cubic LiPd2Sb (Fm-3m)
functional: GGA-PBE
bulk modulus B: 106 GPa